antifluorite dilithium telluride, -4.5% strain applied along the [001] axis by DFT-PBE -> minimum optical phonon frequency ω_min at the Γ point (imaginary modes negative) 250.7 cm-1, mean electronic dielectric constant ε∞ 5.037, isotropically averaged refractive index n(λ → ∞) 2.244, Δn (ne − no) -0.029
tetragonal GaAl5N6 (P4/mmm) by PET-OMAD-S (machine-learned potential) -> minimum optical phonon frequency ω_min at the Γ point (imaginary modes negative) 154.5 cm-1
orthorhombic Nb2O5 (niobia) (Pmmn), -1% strain applied along the [001] axis by CHGNet 0.3.0 (machine-learned potential) -> minimum optical phonon frequency ω_min at the Γ point (imaginary modes negative) 36.36 cm-1
tetragonal FeLiP (P4/nmm), -1.5% strain applied along the [001] axis by DFT-PBEsol -> minimum optical phonon frequency ω_min at the Γ point (imaginary modes negative) 250.0 cm-1
rhombohedral AlGaP2 (R3m), biaxially strained by -2.4% in the (0001) plane by DFT-PBEsol -> minimum optical phonon frequency ω_min at the Γ point (imaginary modes negative) 66.12 cm-1, mean electronic dielectric constant ε∞ 9.338, isotropically averaged refractive index n(λ → ∞) 3.056, Δn (ne − no) 0.037
Ge2Si3C3Sn2 (R3m) by SevenNet-0 (machine-learned potential) -> minimum optical phonon frequency ω_min at the Γ point (imaginary modes negative) 22.07 cm-1
MgO (Fm-3m), +0.75% uniaxial strain along [110] by DFT-PBE -> minimum optical phonon frequency ω_min at the Γ point (imaginary modes negative) 361.0 cm-1, mean electronic dielectric constant ε∞ 3.170, isotropically averaged refractive index n(λ → ∞) 1.780 [measured: unstrained MgO (Fm-3m): electronic permittivity = 2.95 (table mostly at 300 K); unstrained MgO (periclase, Fm-3m): refractive index = 1.73 (single crystal, visible)]
orthorhombic Zn3CSe (Pmmm) by MACE-MPA-0 (machine-learned potential) -> minimum optical phonon frequency ω_min at the Γ point (imaginary modes negative) -49.24 cm-1
Pt2PdSi (P21/m) by PET-OMat-S (machine-learned potential) -> minimum optical phonon frequency ω_min at the Γ point (imaginary modes negative) 54.96 cm-1
orthorhombic RuMoWB2 (Cmmm) by SevenNet-l3i5 (machine-learned potential) -> minimum optical phonon frequency ω_min at the Γ point (imaginary modes negative) 84.46 cm-1
hexagonal Ag6CS (P-6m2) by SevenNet-l3i5 (machine-learned potential) -> minimum optical phonon frequency ω_min at the Γ point (imaginary modes negative) -136.2 cm-1
wurtzite SiGe (P63mc), -3% strain applied along the [11-20] axis by Tersoff (force field) -> minimum optical phonon frequency ω_min at the Γ point (imaginary modes negative) 126.5 cm-1